Simulation summary

- clean Co(0001), reaction Ru(EtCp)2 → Ru(EtCp)* + EtCp* (Ru(EtCp)2 = bis(ethylcyclopentadienyl)ruthenium) at a full inhibitor layer of acetic acid (bound by AcOH → C2H3O2* + ½ H2; 6.8 per nm²), less one molecule per cell,, surface cell area 1.47 nm²: rev-vdW-DF2//r2SCAN+rVV10 (remark: not checked against measurements; from a constrained structure, not a true saddle; the inhibitors move aside, over an unknown barrier) ΔETS (vs. separated reactants) 4.08 eV, energy barrier with respect to the adsorbed state 4.93 eV, ΔETS, inhibited minus uninhibited surface, each at its best site 4.46 eV
- amorphous Al₂O₃ surface bearing 7.2 OH groups per nm², reaction O-[C4H12NSi]* + MoO2Br2 → O-MoOBr2(O[C4H12NSi])* at a full inhibitor layer of bis(dimethylamino)dimethylsilane (bound by SiMe2(NMe2)2 + H* → SiC4H12N* + C2H7N; 1.8 per nm²), surface cell area 1.11 nm²: optB88-vdW//r2SCAN+rVV10 (remark: not checked against measurements; from a constrained structure, not a true saddle; one patch of a glass that a learned potential made; the slab has a lower form) ΔETS (vs. separated reactants) 1.05 eV, energy barrier with respect to the adsorbed state 2.30 eV
- amorphous SiO₂ surface bearing 4.1 OH groups per nm², reaction O-H* + Hf(NMe2)4 → O-Hf(NMe2)3* + HNMe2 (Hf(NMe2)4 = tetrakis(dimethylamido)hafnium) at a full inhibitor layer of acetic acid (bound by AcOH + OH* → C2H3O2* + H2O; 3.4 per nm²), surface cell area 1.45 nm²: HSE06-D3(BJ)//r2SCAN+rVV10 (remark: not checked against measurements; from a constrained structure, not a true saddle; one patch of a glass that a learned potential made; the slab has a lower form) ΔETS (vs. separated reactants) 0.30 eV, energy barrier with respect to the adsorbed state 1.27 eV
- clean Ru(0001), reaction HfCl4 → HfCl3* + Cl* at a full inhibitor layer of 1-hexyne (bound by BuCCH → C6H9* + ½ H2; 6.3 per nm²), surface cell area 1.57 nm²: r2SCAN+rVV10 (remark: not checked against measurements; from a constrained structure, not a true saddle; the inhibitors move aside, over an unknown barrier) ΔETS (vs. separated reactants) 6.02 eV, energy barrier with respect to the adsorbed state 6.36 eV, ΔETS, inhibited minus uninhibited surface, each at its best site 8.83 eV
- amorphous Si₃N₄ with surface densities of 4.3 NH₂ and 4.3 NH per nm², reaction Ru(tmm)(CO)3 → Ru(tmm)(CO)2* + CO (Ru(tmm)(CO)3 = tricarbonyl(trimethylenemethane)ruthenium) at a full inhibitor layer of benzenethiol (bound by PhSH + NH2* → C6H5S* + NH3; 3.4 per nm²), surface cell area 1.16 nm²: HSE06-D3(BJ)//r2SCAN+rVV10 (remark: not checked against measurements; a higher saddle may lie on the way; from a constrained structure, not a true saddle; its edge-sharing tetrahedra may be unusually reactive; one patch of a glass that a learned potential made; the slab has a lower form) ΔETS (vs. separated reactants) 2.60 eV, energy barrier with respect to the adsorbed state 3.12 eV, ΔETS, inhibited minus uninhibited surface, each at its best site 1.76 eV
- amorphous BN with sp² bonding, reaction B-N + NH3 → B-NH2 + H-N of one molecule with one B-N bond, one representative bond, d(B–N) = 1.5 Å, forming ∠B–N–B = 114° and 115°, attacked B bound to 3 N, leaving N to 3 B: rev-vdW-DF2 on r2SCAN+rVV10 geometries (remark: barely checked against measurements; the glass is a bond-switching model; probably about 0.2 eV too low, to judge by coupled cluster on molecules; the highest of 2 saddles) transition state energy ETS (referenced to the free gas and pristine glass) 2.06 eV
- bare W(110), reaction WOCl4 → WOCl3* + Cl* at a full inhibitor layer of butanethiol (bound by BuSH → C4H9* + S* + ½ H2; 2.7 per nm²), less one molecule per cell,, 1.48 nm² cell: rev-vdW-DF2//r2SCAN+rVV10 (remark: not checked against measurements; an unconfirmed saddle) ΔETS (vs. separated reactants) -3.52 eV, energy barrier with respect to the adsorbed state 0.05 eV
- hydroxylated monoclinic ZrO₂(-111) with 4.5 bridging OH nm⁻², reaction O-[C3H9Si]* + Hf(NMe2)4 → O-Hf(NMe2)3* + [C3H9Si]NMe2 (Hf(NMe2)4 = tetrakis(dimethylamido)hafnium) at a full inhibitor layer of (dimethylamino)trimethylsilane (bound by SiMe3(NMe2) + H* → SiC3H9* + C2H7N; 3.0 per nm²), surface cell area 1.33 nm²: optB88-vdW//r2SCAN+rVV10 (remark: not checked against measurements; from a constrained structure, not a true saddle) ΔETS (vs. separated reactants) 3.43 eV, energy barrier with respect to the adsorbed state 4.35 eV